According to rSCAN, CsMgSb (P4/nmm) has a computed band gap of 1.15 eV.

At the r2SCAN meta-GGA level, VHf₂S₂Se₄ (#5) (on the lattice of SnHf2S2Se4) shows a computed band gap of 0.00 eV.

According to r2SCAN meta-GGA, arsenopyrite-type IrN₂ (-1.2% biaxial strain in the (010) plane) has a computed band gap of 0.60 eV.

At the SCAN+rVV10 level, intermetallic Au₄Ag₂ZnCd (#139) (+2% uniaxial strain along [110]) shows a density of states within about 0.2 eV of the Fermi level of 0.279 states/eV per atom.